Calculations on the aqueous ligand substitution [Bi(NH3)4(H2O)4]³⁺ + NH3 → [Bi(NH3)5(H2O)2]³⁺ + 2 H2O with DLPNO-CCSD(T)/CBS//B3LYP-D4 plus ωB97M-V/SMD solvation with no outer waters (remark: the same calculation in ωB97M-V/SMD missed its lab check; the method's mean absolute error on like measurements is 9.5 log units) yield a log10 of the binding constant at 25 °C of 2.8. With scalar-relativistic PBE0, we obtain for an isolated pair of neutral Be and Ti atoms (lowest electronic state found, head-on collision, by centre-of-mass energy) (remark: not checked against measurements) a distance of closest approach (at 1 eV) of 1.727 Å, a distance of closest approach (at 3 eV) of 1.509 Å, a distance of closest approach (at 10 eV) of 1.146 Å, a distance of closest approach (at 30 eV) of 0.913 Å, a distance of closest approach (at 100 eV) of 0.677 Å and a distance of closest approach (at 300 eV) of 0.4596 Å. With r2SCAN with semicore states, we obtain for an O atom (bonded to 3 In and 1 Zn at 2.00 to 2.23 Å) in amorphous In-Zn oxide (In:Zn = 1:1) (defect-free, quenched sample 1) (remark: such values missed their lab check; a learned potential made the glass) a quadrupole coupling C_Q of ¹⁷O of -1.84 MHz. Calculations on decomposition of adsorbed CNC(CH3)(O)NC to adsorbed CH3C(O)NC and adsorbed CN on the Ni(111) surface with harmonic transition-state theory on optB88-vdW//rev-vdW-DF2 (remark: the same calculation in rev-vdW-DF2 missed its lab check on barriers) yield a log10 of the forward rate constant in s⁻¹ (200 °C) of 13.0, a log10 of the forward rate constant in s⁻¹ (300 °C) of 13.0, a log10 of the forward rate constant in s⁻¹ (400 °C) of 13.1 and a log10 of the backward rate constant in s⁻¹ (300 °C, per site at unit coverages) of 5.4. With r2SCAN+rVV10, we obtain for Zn-Zr co-doped wurtzite AlN with 16.7% Zn and 16.7% Zr on the cation sites ((0001)-oriented film at +2% biaxial strain, single Al32Zn8Zr8N48 special quasirandom structure, monodomain) (remark: not checked against measurements) an elastic constant C11 of 294 GPa, an elastic constant C12 of 126 GPa, an elastic constant C13 of 118 GPa, an elastic constant C33 of 224 GPa and an elastic constant C44 of 103 GPa. With scalar-relativistic Hartree-Fock, we obtain for a pair of neutral Ne and Re atoms in vacuum (lowest-lying state found, classical elastic scattering, repulsive part of the interaction, vs. relative kinetic energy) (remark: not checked against measurements) a momentum-transfer cross section (at 100 eV) of 3.42 Å², a momentum-transfer cross section (at 300 eV) of 1.99 Å², a momentum-transfer cross section (at 1000 eV) of 1.04 Å² and a momentum-transfer cross section (at 3000 eV) of 0.520 Å². Calculations on Cu_Si in sinoite (disilicon dinitride oxide) (charge -1, spin 1, about C1 symmetry, nucleus: O with 1 Si at 1.59 Å and 1 Cu at 1.82 Å, 1.82 Å from the atom with the most spin) with PBEsol on HSE06 geometries yield an isotropic ¹⁷O hyperfine coupling a of -20.0 MHz, an axial ¹⁷O hyperfine coupling b (A∥ = a + 2b) of -7.27 MHz, a quadrupole coupling eQVzz/h of ¹⁷O of -3.25 MHz and a net spin on the atom (in its Voronoi cell) of 0.160 electrons. With ωB97M-V/SMD//B3LYP-D4, we obtain for the second intermediate in the aqueous cleavage of the Si-O bond of Si(OSiH3)(OH)F-OSiH3 (a cluster model of SiO2) by H3PO4 (3 further explicit waters, etchant at 1 mol/L, associative path; at this point: adduct) a Si-O Wiberg bond order (bond to the leaving group) of 0.37, an intrinsic atomic orbital charge on the central Si of 1.93 e and an intrinsic atomic orbital charge on the leaving O of -0.85 e. Calculations on a Ga atom (bonded to 4 O; to 5 O without the defect; 3.95 Å from the defect) at an O vacancy holding one H (charge -1; as H on metal; the missing O was bonded to 2 In and 2 Ga; nearest metals Ga at 2.1 Å, In at 2.4 Å, Ga at 2.4 Å, In at 2.8 Å and In at 3.2 Å) in amorphous InGaZnO4 (cooled at 270 K/ps) with LAK on r2SCAN geometries (remark: such values missed their lab check; a learned potential made the glass; it may ionize in a larger cell; metals trap two of the electrons, and in HSE06 such forms are almost never as stable as charge +1; includes a lasting rearrangement of the glass; the sign means little, as η is near 1) yield a quadrupole coupling C_Q of ⁷¹Ga of 19.4 MHz. Calculations on the band of the bend of CH bonded to two C and Hf (mixed with the C-C stretch of CH bonded to two C and Hf; the highest in wavenumber of 6 such; 2 modes per cell) at the reacting site after the step O-H* + O-Hf(C5H5)(NMe2)2* → (O)2Hf(C5H5)(NMe2)* + HNMe2 (earlier: HfCp(NMe2)3 binds at O-H and loses NMe2 as HNMe2) on SiO2 (amorphous, surface OH: 4.1 nm⁻²) (computational cell 1.5 nm² in area) with rev-vdW-DF2 (remark: such values missed their lab check in r2SCAN+rVV10; one small patch, and a learned potential made the glass; the product may have lower forms) yield a harmonic wavenumber (intensity-weighted mean) of 1427 cm-1. Calculations on Ti_Hf-O_i in monoclinic hafnium(IV) oxide (charge state -2, at the O site coordinated by 3 Hf at 2.04–2.14 Å) with DFT (r2SCAN) (remark: such values missed their lab check) yield an initial-state O 1s binding-energy shift from the perfect crystal (one atom 0.6 Å from the defect's centre) of -1.00 eV, an initial-state O 1s binding-energy shift from the perfect crystal (one atom 2.1 Å from the defect's centre) of -0.16 eV, an initial-state O 1s binding-energy shift from the perfect crystal (one atom 2.4 Å from the defect's centre, the lower in value of 2 sorts there) of -1.23 eV, an initial-state O 1s binding-energy shift from the perfect crystal (one atom 2.4 Å from the defect's centre, the higher in value of 2 sorts there) of -0.30 eV, an initial-state O 1s binding-energy shift from the perfect crystal (one atom 3.2 Å from the defect's centre) of -0.28 eV and an initial-state O 1s binding-energy shift from the perfect crystal (one atom 3.7 Å from the defect's centre) of -0.51 eV. With DD-PBE0 on HSE06 geometries, we obtain for Ge_Si-Fe_i in elemental silicon-I (charge +1, spin 3/2, about Cs symmetry, nucleus: Ge with 4 Si at 2.39 to 2.43 Å and 1 Fe at 2.83 Å, part of the defect, 2.83 Å from the atom with the most spin) (remark: the isotropic part lacks core polarization) an isotropic ⁷³Ge hyperfine coupling a of -2.74 MHz and an axial ⁷³Ge hyperfine coupling b (A∥ = a + 2b) of 0.26 MHz. With PBE0-D3(BJ)//ωB97X-D3(BJ), we obtain for the gas-phase reaction Mo(CO)5 + Si(OH)(CH3)(OSiH3)2 → MoH(OSi(CH3)(OSiH3)2)(CO)5 (second reactant: a molecular model of a silanol beside a methyl; surface modeled: a low-k organosilicate) (remark: not checked against measurements; the product's new H bridges the metal and a ligand's carbon) a reaction enthalpy at 298 K of 21.1 kJ/mol. Calculations on the gas-phase ion-pair formation e⁻ + NsBu2 → CH3CH2CHNCH(CH3)CH2CH3⁺ + CH3⁻ + e⁻ (parent molecule: di-sec-butylaminyl radical) with B2GP-PLYP-D3(BJ)//ωB97X-D3(BJ) (remark: not checked against measurements) yield a thermochemical threshold energy at 0 K of 9.11 eV. With DD-r2SCAN, we obtain for interstitial H in C in Fd-3m (in its lowest form at each charge) a lowest principal value of the elastic dipole (positive if it expands the crystal) (charge 0) of 3.5 eV, a middle principal value of the elastic dipole (positive if it expands the crystal) (charge 0) of 3.5 eV and a highest principal value of the elastic dipole (positive if it expands the crystal) (charge 0) of 36.2 eV. Calculations on hexagonal ScPtIn in P-62m, #189 (r²SCAN geometry) with r2SCAN+SOC yield a ballistic conductance per area (across the (0001) plane) of 0.494 ×10¹⁵ S/m², a ballistic conductance per area (across the (10-10) plane) of 0.323 ×10¹⁵ S/m², a ballistic conductance per area (across the (11-20) plane) of 0.319 ×10¹⁵ S/m² and a ballistic conductance per area (across the (10-11) plane) of 0.502 ×10¹⁵ S/m².